Calculations on a Zn atom (neighbours O at 1.96, 2.10, 2.17 and 2.19 Å; H at 1.65 Å; nearest metal Ga at 2.84 Å; 1.65 Å from the defect) at interstitial H (charge -1; as H on metal; nearest metals Zn at 1.6 Å, In at 1.9 Å, Zn at 2.9 Å, In at 3.1 Å and Ga at 3.2 Å) in amorphous InGaZnO4 (cooled at 270 K/ps) with LAK on r²SCAN geometries (remark: such values missed their lab check; a learned potential made the glass; usually not the lowest form at this charge) yield a ⁶⁷Zn quadrupolar coupling constant C_Q of -26.3 MHz and an electric-field-gradient (EFG) asymmetry η of 0.89. With r²SCAN+rVV10, we obtain for polar orthorhombic (Pca21) HfO2 with uncompensated vacancies on 1.56% of the O sites (stress-free, Hf32O63 cell) a mean Bader net atomic charge on hafnium of 2.69 e and a mean Bader net atomic charge on oxygen of -1.37 e. Calculations on a free-standing 0.79 nm diameter [110] nanowire of Mo in Im-3m (14 atoms per repeat) with r²SCAN (remark: magnetic here, unlike the bulk, perhaps spuriously) yield an average change in bond distances from the unrelaxed bulk cut to the optimized geometry of -3.6 % and a maximum wire width measured from nucleus to nucleus of 7.3 Å. With rev-vdW-DF2, we obtain for HF(ads) on Mo3Si(110) with Si termination a ZPE change on adsorption of 0.03 eV, a Bader charge on the adsorbate (net) of -0.08 e, a ΔΦ (after minus before adsorption) at one adsorbate per 1.35 nm² of 0.18 eV and a highest harmonic wavenumber of the adsorbate of 3483 cm^-1. With PBEsol ΔSCF on r²SCAN geometries, we obtain for the H_i–B_Si pair in 4H-silicon carbide (4H polytype, charge 0, on the Si site with 4 C at 1.89 to 1.90 Å, atom: C with 1 H at 1.09 Å and 3 Si at 1.86 Å, 1.1 Å from the defect) (remark: such values missed their lab check; it made C-H's shift too negative; r2SCAN's shift here is over 25% off that measured for like bonds) a C 1s binding energy shift with respect to the corresponding site in the pristine bulk of 0.00 eV and a C 1s binding energy minus its site-averaged value in the defect-free lattice of -0.02 eV. With one-shot HSE06 on r²SCAN+rVV10 orbitals and geometries, we obtain for a free-standing (-111) film of 8 cation layers cut from monoclinic (P21/c) Hf0.5Zr0.5O2 (Hf and Zr in alternate planes, in-plane lattice relaxed, with areas as cut, bare) (remark: not checked against measurements; the k-mesh can miss a band edge) an electron affinity from the bulk band edge for the surface with the higher vacuum level of 2.53 eV and an electron affinity χ of the lower-E_vac face, referenced to the bulk conduction band minimum of 2.48 eV. Calculations on the gas-phase dissociation MgCp(NCO)⁻ → MgCp + NCO⁻ with ωB97M-V//ωB97X-D3(BJ) (remark: not checked against measurements) yield a 0 K dissociation energy of 1.72 eV. Calculations on the reaction [C6H6N]* + Ru(tmm)(CO)3 → [C6H6N]Ru(tmm)(CO)2* + CO (Ru(tmm)(CO)3 = tricarbonyl(trimethylenemethane)ruthenium) at a full inhibitor layer of aniline (bound by aniline + OH* → C6H6N* + H2O; 3.9 per nm²) on amorphous Ta2O5 with 4.7×10¹⁴ OH/cm² (1.27 nm² periodic slab model) with r²SCAN+rVV10 (remark: one patch of a glass that a learned potential made; the slab has a lower form) yield a d(Ru–N) of the reacting pair at the TS of 2.20 Å and a d(Ru–C) of the reacting pair at the TS of 3.23 Å. Calculations on the etch step (*Si)GeH2(OH) → *Si(OH) + GeH2(g) (GeH2 leaving) on Si(111), with one H on each top Si atom (1.15 nm² cell) with HSE06-D3(BJ)//r²SCAN+rVV10 with a CCSD(T) cluster correction (remark: r2SCAN+rVV10 missed its lab check on barriers; the products lie above the transition state; the saddle covers only part of the step) yield a ΔE‡ of 1.36 eV and a ΔE_overall (maximum of later-state minus earlier-state energy, incl. desorption) of 1.59 eV. With transition-state theory on r²SCAN+rVV10, we obtain for the reaction H* + H* → H2(g) (recombinative desorption) at the two atoms of one dimer (Si-H and Si-H) on otherwise adsorbate-free Si0.75Ge0.25(001) 2×1 surface, epitaxially strained to Si (−1.0%) (2.36 nm² simulation cell) (remark: this method missed its lab check on barriers; one random arrangement of the alloy) a log10[k(400 °C)/s⁻¹] of -4.4, a log10[k(600 °C)/s⁻¹] of -0.3, a log10[k(800 °C)/s⁻¹] of 2.3 and a log10[k(1000 °C)/s⁻¹] of 4.1. With rev-vdW-DF2, we obtain for Mn-doped Ir(100) (one substitutional dopant, site 1.8 Å below the surface) (remark: the real surface reconstructs, unlike this one) a h_Mn above the clean-surface top atomic plane of -1.82 Å, an off-site relaxation distance of manganese of 0.00 Å, a Mn–Ir nearest-neighbour distance of 2.59 Å, an AIM atomic charge q_Mn of 0.81 e, a change in the slab's magnetic moment of 1.9 μB and a maximal displacement magnitude among host atoms of 0.06 Å. With r²SCAN + Boltzmann transport with a constant mean free path, we obtain for Ca2LiGe3 in No. 58 (after r2SCAN structural relaxation, unit cell with c < a < b) (remark: not checked against measurements) a three-axis average of the transverse orbital MR at a field-mean free path product of 100 T nm of 1.1 %, a three-axis average of the transverse orbital MR at a field-mean free path product of 1000 T nm of 58 %, an orbital LMR at B × MFP = 100 T nm (mean of three axes) of 0.55 % and an orbital LMR at B × MFP = 1000 T nm (mean of three axes) of 17 %. Calculations on MoF6 adsorbed on fluorinated rutile TiO2(110), with 5.2 terminal F and 5.2 bridging F per nm² (coverage 0.87 per nm², intact) with ωB97M-V//r²SCAN+rVV10 (remark: not checked against measurements; depends on the slab's thickness; the surface is metastable, as it has a lower form) yield an adsorption energy (negative if bound) of -0.32 eV. Calculations on the gas-phase dissociative electron attachment e⁻ + RuMe(CO)2 → Ru(CO)2⁻ + CH3 with B2GP-PLYP-D3(BJ)//ωB97X-D3(BJ) (remark: not checked against measurements) yield a minimum energy thermochemically required for the reaction at 0 K of 0.59 eV. Calculations on the gas-phase reaction SeH(NEt2) → SeH2 + EtN=CHMe with r²SCAN-D4//PBE0-D3(BJ) (remark: not checked against measurements) yield a ΔH_298K for the reaction of -1.5 kJ/mol. With RPBE//r²SCAN+rVV10, we obtain for the ligand transfer F* + AlH(CH3)2 → H* + AlF(CH3)2, which hands H to a top Al atom (originally bonded to 2 O and 2 F) on amorphous Al2O3 with 7.2 F per nm² (1.11 nm² cell) (remark: r2SCAN+rVV10 missed its lab check on barriers; no saddle was found; one patch of a glass that a learned potential made; the barrier may be largely the molecule's release from another site; the surface is metastable, as it has a lower form) an activation energy from the adsorbed state of 0.48 eV. Calculations on the reaction RuO2(OH)(μ-O)* + H2 → RuHO(OH)2(μ-O)* on methylated amorphous SiO2 (a model of SiOCH), with 2.8 Si-CH3 and 1.4 OH per nm², carrying the product of C-H* + RuO4 → C-(RuO4·H)* (1.45 nm² periodic slab model) with r²SCAN+rVV10 (remark: one patch of a glass that a learned potential made; the slab may have a lower form) yield a H–O separation at the saddle point for the bond that forms of 1.37 Å, a Ru–H separation at the saddle point for the bond that forms of 1.81 Å, a transition-state distance of the cleaved H-H bond of 0.98 Å, a lower limit of the transition-state imaginary frequency of 1619 cm^-1 and a zero-point energy of the transition state less that of the separated reactants of 0.11 eV. Calculations on the reaction Mo(NtBu)2(NMe2)2 → Mo(NtBu)2(NMe2)* + NMe2* (Mo(NtBu)2(NMe2)2 = bis(tert-butylimido)bis(dimethylamido)molybdenum) on clean W(110) surface (1.48 nm² periodic slab model) with RPBE//r²SCAN+rVV10 (remark: r2SCAN+rVV10 missed its lab check on barriers; a higher saddle may lie on the way; the saddle may be that of another motion) yield an activation barrier from the adsorbed state of -0.44 eV and a ΔE_TS (vs. separated reactants) of -0.97 eV. With r²SCAN+rVV10, we obtain for a regular Si-Si bond near the SiO2/Si(001) interface (model 3) (1.6 Å into the Si from interface 1, total charge 0, reaction: Si-Si + H2O → Si-OH + H-Si) (remark: one path at one site in one model; may include a change elsewhere in the stack; not checked against measurements) an energy of the initial state with respect to the neutral site plus free H2O of -0.26 eV, a transition-state energy relative to the isolated neutral site and gas-phase H2O of 2.69 eV and an E_FS relative to neutral site + H2O(g) of -0.52 eV. With r²SCAN+rVV10//PBE0-D3(BJ), we obtain for the gas-phase reaction AlH(N(CH3)2)2 → AlH(N(CH3)2)(CH3N) + CH3 (remark: not checked against measurements) a ΔH_298K of reaction of 326.5 kJ/mol. With RPBE//rev-vdW-DF2, we obtain for the surface reaction SiI3N(C(CH3)(NCH(CH3)2))(CH(CH3)2)(ads) → SiI2N(C(CH3)(NCH(CH3)2))(CH(CH3)2)(ads) + I(ads) on CoSi2(111) (Si termination) (remark: not checked against measurements; a lower, chelated state may have been missed) a ΔE_r (each adsorbed species calculated separately) of -1.16 eV. With r²SCAN+rVV10, we obtain for SiBr4 adsorbed on bare Cu(111) (coverage 1.14 per nm², intact) (remark: this method missed its lab check; at best metastable, as a reacted form is lower in r2SCAN+rVV10) an adsorption energy (negative if bound) of -0.70 eV. Calculations on a Ga atom (with a share of the trapped electrons; neighbours O at 1.82, 1.86 and 1.90 Å; nearest metal In at 2.60 Å; 3.54 Å from the defect) at an O vacancy holding one H (charge -1; as H on metal; the missing O was bonded to 1 In, 1 Ga and 1 Zn; nearest metals Zn at 1.8 Å, In at 2.3 Å, Ga at 2.8 Å, Zn at 3.2 Å and Ga at 3.5 Å) in amorphous In-Ga-Zn oxide (In:Ga:Zn = 1:3:2) with r²SCAN (remark: not checked against measurements; a learned potential made the glass; metals trap two of the electrons, and in HSE06 such forms are almost never as stable as charge +1; includes a lasting rearrangement of the glass; without the cell's charged background, about 0.2 eV higher per unit of positive charge; with the core hole its sign may differ) yield a ΔE_B(Ga 1s, initial state) with respect to the pristine-film Ga average of 0.00 eV and an initial-state ΔBE(Ga 1s) vs. the same atom without the defect of 0.29 eV. Calculations on the V_O–N_O pair in m-hafnium oxide (charge 0, spin 1/2, on the O site with 4 Hf at a mean 2.20 Å and the O site with 3 Hf at a mean 2.08 Å, about C1 symmetry, nucleus: Hf with 5 O at 2.07 to 2.17 Å and 1 N at 2.12 Å, 4.1 Å from the atom with the most spin) with HSE (remark: hardly checked against measurements for such a metal; the orbital term is left out, and may be large; the isotropic part lacks core polarization) yield a Hf-177 isotropic HFCC of 63.8 MHz and a ¹⁷⁷Hf dipolar HFC A_dip (A∥ = A_iso + 2A_dip) of 6.36 MHz. With r²SCAN with HSE06 band edges, we obtain for interstitial F in zinc-blende GaAs in F-43m (with the pure elements as reservoirs) (remark: a lower state may be missing; not checked against measurements) a midgap formation energy of -2.18 eV and a thermodynamically stable charge state at E_F = E_VBM + E_g/2 of -1 e. Calculations on one Cl atom replacing one O atom in amorphous Ga-Zn oxide (Ga:Zn atomic ratio 1:2) (O site with d(O–Ga) = 1.89 Å and d(O–Zn) = 1.96, 2.01, 2.02 Å in the defect-free cell) with r²SCAN (remark: a learned potential made the glass; not checked against measurements; one site in one model; in a larger cell the conduction band may take its electrons; the ion has left its site, so it's more like an interstitial near a neutral vacancy; includes a lasting rearrangement of the glass) yield an E_CBM - E(1-/1+) of -0.65 eV. Calculations on the surface reaction CH3CH_ads → CH3_ads + CH_ads on tetragonal MoSi2(112), Si termination with optB88-vdW//rev-vdW-DF2 (remark: the same calculation in rev-vdW-DF2 missed its lab check) yield an activation barrier relative to the adsorbed reactant of 1.81 eV. Calculations on indium arsenide in No. 216 (tensile loading in the [110] direction, uniaxial stress state) with r²SCAN yield a d(In–As) of the most stretched bond at tensile strain ε = 0% of 2.646 Å, a d(In–As) of the most stretched bond at tensile strain ε = 1% of 2.653 Å, a d(In–As) of the most stretched bond at tensile strain ε = 2.5% of 2.664 Å, a d(In–As) of the most stretched bond at tensile strain ε = 5% of 2.685 Å, a d(In–As) of the most stretched bond at tensile strain ε = 7.5% of 2.709 Å and a d(In–As) of the most stretched bond at tensile strain ε = 10% of 2.733 Å. Calculations on a Ga atom (with a share of the trapped electrons; neighbours O at 1.96, 1.97 and 1.99 Å; nearest metal Zn at 2.54 Å; 1.52 Å from the defect) at an O vacancy (charge 0; the missing O was bonded to 1 In, 1 Ga and 1 Zn; nearest metals Ga at 1.5 Å, Zn at 1.7 Å, In at 2.4 Å, Zn at 3.2 Å and In at 3.7 Å) in amorphous indium gallium zinc oxide with an atomic ratio of In:Ga:Zn = 5:1:6 with HSE06 ΔSCF on r²SCAN geometries (remark: not checked against measurements; a learned potential made the glass) yield a ΔBE(Ga 2p) relative to the Ga mean in the defect-free film of -0.36 eV. Calculations on CaPtSb in Pnma (r2SCAN structure, axes b < a < c) with LAK + Boltzmann transport with a constant mean free path (remark: the same calculation in r2SCAN missed its lab check; so anisotropic that a polycrystal's value can lie far from the mean) yield a Hall carrier density at 295 K from the absolute value of the average Hall coefficient of 2.75 ×10²² cm⁻³ and a Hall mobility per nm of mean free path at 295 K of 1.18 cm2/V·s. With a mean-field microkinetic model on rev-vdW-DF2 (worse than guessing on published processes), we obtain for NiSi2 growth on the Si-terminated (111) surface of NiSi2 by thermal ALD (Ni(C5H5)2 first, Si2H6 second) (doses: 10 Pa for 2 s then 100 Pa for 10 s, with 5 s purges) (remark: this model missed its lab check; growth from the precursor alone may be false; the model has no sink for the precursor's carbon, so any that stays limits growth; the precursor may go on decomposing, so the real window may end far lower; the film may be impure; the window has gaps) an ALD window lower temperature limit, 50–400 °C scan of 150 °C. With ωB97M-V/SMD//B3LYP-D4 with no outer waters, we obtain for aqueous C4H14N3⁺ (singlet, protonated at amine N; ligand, in any protonation state: diethylenetriamine) an intrinsic atomic orbital (IAO) charge of the most negative donor atom of -0.72 e and a most positive IAO partial charge among the hydrogen atoms of 0.355 e.